We ran r²SCAN ΔSCF on r²SCAN+rVV10 geometries on an N atom (bonded to N) of intact adsorbed N2O on bare monoclinic ZrO2(-111) (coverage 0.75 per nm²) (remark: its lab check passed, but had no case like this; less sure, as electrons probably drifted into a level that the hole pulls down) and found that its N 1s BE (vs. E_vac of the adsorbate-free surface, one-point calibration to experiment) is 407.30 eV.
When an N atom (in C9H24N3Ti; bonded to 2 C and Ti; one of 3 alike) of the adsorbed product of the step O-H* + Ti(NEtMe)4 → O-Ti(NEtMe)3* + HNEtMe on hydroxylated anatase TiO2(001), with 4.7 terminal OH per nm² (coverage 0.78 per nm²) is calculated with r²SCAN ΔSCF on r²SCAN+rVV10 geometries (remark: its lab check passed, but had no case like this; the real surface's full reconstruction is left out; the product may have lower forms), the N 1s BE (vs. E_vac of the adsorbate-free surface, one-point calibration to experiment) is 402.85 eV.
We ran r²SCAN ΔSCF on an N atom (bonded to 3 Ti at 2.07 to 2.24 Å and 2 Hf at 2.09 to 2.23 Å; 0.0 Å from the defect's centre; 1.5 Å outside the electrode's outer plane that the polarization points towards) at an O vacancy (1.5 Å outside the electrode's outer plane that the polarization points towards) in a stack of orthorhombic Hf0.5Zr0.5O2 thin film between (111)-oriented TiN electrodes, with 5.6 additional oxygen atoms per square nanometer (remark: atoms' shifts narrowly missed their lab check; one small model of the interface; the oxide has a head-to-head domain wall; includes a wider rearrangement of the stack; atoms move off their sites) and found that its N 1s BE (vs. E_F, calibrated to one measured line) is 397.19 eV and its N 1s XPS peak shift on the binding-energy scale, measured from the mean position inside the defect-free electrode is 0.22 eV.
We ran r²SCAN ΔSCF on r²SCAN+rVV10 geometries on an N atom (in C2H6N; bonded to 2 C, and to Si of the surface) of reacted Sn(NMe2)4 (split into C6H18N3Sn (on Ge and Si) and C2H6N (on Si)) on bare Si0.5Ge0.5(100), with buckled dimers (p(2×2)) (coverage 0.82 per nm²) (remark: its lab check passed, but had no case like this; one random arrangement of the alloy; other products may be lower) and found that its N 1s BE (vs. E_vac of the adsorbate-free surface, one-point calibration to experiment) is 403.23 eV.
We ran PBEsol ΔSCF on r²SCAN+rVV10 geometries on an N atom (in C9H17N2Zr; bonded to 2 C and Zr; one of 2 alike) of the adsorbed product of the step Si-H* + ZrCp(NMe2)3 → Si-Zr(C5H5)(NMe2)2* + HNMe2 on Si(100)-(2×1), with one H on each dimer atom (coverage 0.85 per nm²) (remark: its lab check passed, but had no case like this; the product may have lower forms) and found that its N 1s BE (vs. E_vac of the adsorbate-free surface, one-point calibration to experiment) is 402.92 eV.
We ran HSE06 ΔSCF on r²SCAN+rVV10 geometries on an N atom (bonded to 2 C and Hf; one of 2 alike) of intact adsorbed Hf(NMe2)4 on bare m-HfO2(001) surface (areal coverage of 0.95 per square nanometer) (remark: its lab check passed, but had no case like this; the surface is metastable, as it has a lower form; partly dissociated, with a bond stretched by over 18%; includes a rearrangement of the slab) and found that its N 1s BE (vs. E_vac of the adsorbate-free surface, one-point calibration to experiment) is 402.74 eV.
When an N atom (bonded to 2 C and Hf) of intact adsorbed HfCp(NMe2)3 on bare Rh(111) slab (areal coverage of 1.01 per square nanometer) is calculated with RPBE ΔSCF on r²SCAN+rVV10 geometries (remark: its lab check passed, but had no case like this; partly dissociated, with a bond stretched by over 18%; the hole is probably overscreened in this small cell; a charge-transfer final state, so the main line may lie higher), the N 1s binding energy (referenced to the Fermi level, calibrated to one measured line) is 398.10 eV.
When an N atom (bonded to 2 C and Hf; one of 2 alike) of intact adsorbed Hf(NEtMe)4 on bare Ir(111) slab (areal coverage of 0.63 per square nanometer) is calculated with RPBE ΔSCF on r²SCAN+rVV10 geometries (remark: its lab check passed, but had no case like this), the N 1s binding energy (referenced to the Fermi level, calibrated to one measured line) is 397.29 eV.
We ran PBEsol ΔSCF on HSE06 geometries on an added N atom (bonded to 1 O at 1.47 Å, 1 Si at 1.78 Å, 1 Zn at 1.91 Å and 1 In at 2.28 Å; 0.3 Å into the amorphous InGaZnO4 from the interface) at an O vacancy with added N (charge +1; 0.3 Å into the amorphous InGaZnO4 from the interface) in a stack of amorphous SiO2 film on amorphous InGaZnO4 (remark: atoms' shifts narrowly missed their lab check; one small model of the interface; includes a wider rearrangement of the stack) and found that its XPS binding energy of N 1s from the valence-band edge of amorphous InGaZnO4, with single-line calibration to experiment is 397.68 eV.
When an N atom (in C4H12N2Zr; bonded to 2 C and Zr) of the adsorbed product of the step O-H* + O-Zr(NMe2)3* → (O)2Zr(NMe2)2* + HNMe2 (earlier: Zr(NMe2)4 binds at O-H and loses NMe2 as HNMe2) on amorphous InGaZnO4 bearing 6.9 OH groups per square nanometer (areal coverage of 0.86 per square nanometer) is calculated with PBEsol ΔSCF on r²SCAN+rVV10 geometries (remark: its lab check passed, but had no case like this; one small patch, and a learned potential made the glass; the surface is metastable, as it has a lower form; the product may have lower forms), the N 1s BE (vs. E_vac of the adsorbate-free surface, one-point calibration to experiment) is 402.37 eV.
When an N atom (in a molecule with no bond to the surface; bonded to 2 H and N; accepting an H bond from O, donating an H bond to O) of intact adsorbed Me2NNH2 on α-cristobalite SiO2(101) with 4.9 single silanols per nm² (coverage 0.61 per nm²) is calculated with HSE06 ΔSCF on r²SCAN+rVV10 geometries (remark: its lab check passed, but had no case like this), the N 1s BE (vs. E_vac of the adsorbate-free surface, one-point calibration to experiment) is 406.42 eV.
When an N atom (bonded to 2 C and Hf, and to Ga of the surface; N-C 1.47 to 1.48 Å, N-Hf 2.52 Å, N-surface Ga 1.94 Å; one of 2 alike) of intact adsorbed Hf(NMe2)4 on adsorbate-free β-Ga2O3(010) (areal coverage of 0.73 per square nanometer) is calculated with PBEsol ΔSCF on r²SCAN+rVV10 geometries (remark: its lab check passed, but had no case like this; the surface is metastable, as it has a lower form; partly dissociated, with a bond stretched by over 18%; a bond of the surface opens), the N 1s BE (vs. E_vac of the adsorbate-free surface, one-point calibration to experiment) is 404.58 eV.
We ran r²SCAN ΔSCF on r²SCAN+rVV10 geometries on an N atom (in C8H24N4Ta; bonded to 2 C and Ta, and to W of the surface; one of 3 alike) of the adsorbed product of the step Ta(NMe2)5 → Ta(NMe2)4* + NMe2* on bare W(110) slab (areal coverage of 0.88 per square nanometer) (remark: its lab check passed, but had no case like this; the product may have lower forms) and found that its N 1s binding energy (referenced to the Fermi level, calibrated to one measured line) is 399.20 eV.
We ran r²SCAN ΔSCF on r²SCAN+rVV10 geometries on an N atom (bonded to 2 C and Si) of intact adsorbed SiH3(NiPr2) on adsorbate-free β-Si3N4(0001) (areal coverage of 0.67 per square nanometer) (remark: its lab check passed, but had no case like this; the surface is metastable, as it has a lower form; at best metastable, as a reacted form is lower) and found that its N 1s BE (vs. E_vac of the adsorbate-free surface, one-point calibration to experiment) is 404.84 eV, its N 1s CLS relative to the substrate component is 2.21 eV, its initial-state contribution to the N 1s core-level shift relative to the substrate peak is 1.85 eV and its ΔBE_final(N 1s) vs. substrate peak is 0.36 eV.
We ran r²SCAN ΔSCF on r²SCAN+rVV10 geometries on an N atom (in C16H41HfN4; bonded to H, 2 C and Hf) of reacted Hf(NEt2)4 (turned into C16H41HfN4 (with H from the slab, on O)) on amorphous Al2O3 bearing 7.2 OH groups per square nanometer (areal coverage of 0.45 per square nanometer) (remark: its lab check passed, but had no case like this; one small patch, and a learned potential made the glass; the surface is metastable, as it has a lower form; other products may be lower) and found that its N 1s BE (vs. E_vac of the adsorbate-free surface, one-point calibration to experiment) is 404.24 eV.
When a surface N atom (bonded to 2 H and Al, and to Al of the adsorbate; donating 2 H bonds to N; 0.2 Å above the adsorbate-free surface's top heavy atom) beside intact adsorbed AlMe2Cl on AlN(10-10), with one NH2 on each top Al and one H on each top N (coverage 1.08 per nm²) is calculated with r²SCAN ΔSCF on r²SCAN+rVV10 geometries (remark: its lab check passed, but had no case like this), the N 1s BE (vs. E_vac of the adsorbate-free surface, one-point calibration to experiment) is 402.67 eV, the N 1s CLS relative to the substrate component is 1.80 eV, the initial-state contribution to the N 1s core-level shift relative to the substrate peak is 0.90 eV and the ΔBE_final(N 1s) vs. substrate peak is 0.90 eV.
When an N atom (bonded to 2 C and Si, and to Zn of the surface; one of 2 alike) of intact adsorbed SiMe2(NMe2)2 on hydroxylated wurtzite ZnO(0001) (5.6 bridging OH/nm²) (areal coverage of 0.92 per square nanometer) is calculated with PBEsol ΔSCF on r²SCAN+rVV10 geometries (remark: its lab check passed, but had no case like this; the slab has an unscreened polarization field; the slab's own field lowers the top's lines by roughly 0.2 eV against the substrate's; a bond of the surface opens), the N 1s BE (vs. E_vac of the adsorbate-free surface, one-point calibration to experiment) is 402.44 eV.
We ran HSE06 ΔSCF on r²SCAN+rVV10 geometries on an N atom (in C6H18N3Sn; bonded to 2 C and Sn, and to Ge of the surface; one of 2 alike) of reacted Sn(NMe2)4 (split into C6H18N3Sn (on Ge) and C2H6N (on Ge)) on bare Ge(100), with buckled dimers (p(2×2)) (coverage 0.78 per nm²) (remark: its lab check passed, but had no case like this; other products may be lower) and found that its N 1s BE (vs. E_vac of the adsorbate-free surface, one-point calibration to experiment) is 403.63 eV.
When a surface N atom (bonded to H and 3 Ti, and to Si of the adsorbate; donating an H bond to I; 0.2 Å above the adsorbate-free surface's top heavy atom; one of 2 alike) beside reacted SiH2I2 (split into SiH2 (on N) and 2 × I (with no bond to the surface)) on TiN(111), with a full layer of NH in the places of the next N (coverage 1.08 per nm²) is calculated with RPBE ΔSCF on r²SCAN+rVV10 geometries (remark: its lab check passed, but had no case like this; an idealized termination; other products may be lower), the N 1s binding energy (referenced to the Fermi level, calibrated to one measured line) is 397.30 eV and the N 1s CLS relative to the substrate component is 0.08 eV.
When an added N atom (bonded to 4 Al at 1.80 to 1.99 Å; 5.3 Å into the amorphous Al2O3 from the interface) at an O vacancy with added N (charge -1; 5.3 Å into the amorphous Al2O3 from the interface) in a stack of amorphous Al2O3 film on amorphous In3GaZn2O8 is calculated with HSE06 ΔSCF (remark: atoms' shifts narrowly missed their lab check; one small model of the interface), the core-level N 1s binding energy (on a scale that puts the mean O 1s line of the amorphous Al2O3 at 531 eV, calibrated to one measured line of each element) is 395.08 eV.
We ran PBEsol ΔSCF on r²SCAN+rVV10 geometries on an N atom (in CH3N; bonded to C, and to 3 Co of the surface) of the adsorbed product of the step NMe2* → NMe* + CH3* (earlier: NMe2 is adsorbed alone) on bare Co(0001) (coverage 1.19 per nm²) (remark: its lab check passed, but had no case like this; the product may have lower forms) and found that its N 1s binding energy (referenced to the Fermi level, calibrated to one measured line) is 397.31 eV.
When an N atom (in C8H21N2Si; bonded to 2 C and Si, and to Cu of the surface) of reacted SiH2(NEt2)2 (split into C8H21N2Si (on Cu and O) and H (on Cu)) on bare Cu2O(111) (coverage 0.81 per nm²) is calculated with PBEsol ΔSCF on r²SCAN+rVV10 geometries (remark: its lab check passed, but had no case like this; another termination may be more stable; the surface is metastable, as it has a lower form; includes a rearrangement of the slab; other products may be lower), the N 1s BE (vs. E_vac of the adsorbate-free surface, one-point calibration to experiment) is 404.94 eV.
We ran r²SCAN ΔSCF on r²SCAN+rVV10 geometries on a surface N atom (bonded to 3 Ga, and to In of the adsorbate; level with the adsorbate-free surface's top heavy atom) beside intact adsorbed InMe3 on bare (10-10) face of GaN (areal coverage of 1.01 per square nanometer) (remark: its lab check passed, but had no case like this; at best metastable, as a reacted form is lower) and found that its N 1s BE (vs. E_vac of the adsorbate-free surface, one-point calibration to experiment) is 401.60 eV, its N 1s CLS relative to the substrate component is -0.19 eV, its initial-state contribution to the N 1s core-level shift relative to the substrate peak is -0.19 eV and its ΔBE_final(N 1s) vs. substrate peak is 0.00 eV.
We ran RPBE ΔSCF on r²SCAN+rVV10 geometries on an N atom (in NH2; bonded to 2 H, and to 2 Cu of the surface) of the adsorbed product of the step NH3 → NH2* + H* (NH3 dissociates at a bond to H) on bare Cu(111) slab (areal coverage of 1.14 per square nanometer) (remark: the product may have lower forms) and found that its N 1s binding energy (referenced to the Fermi level, calibrated to one measured line) is 397.58 eV.